DFT results

| Crystal | Method | Remark | Static relative permittivity |
|---|---|---|---|
| amorphous Si50N25H17O8 at 2.467 g/cm³ | r2SCAN | a learned potential made the glass | 9.45 |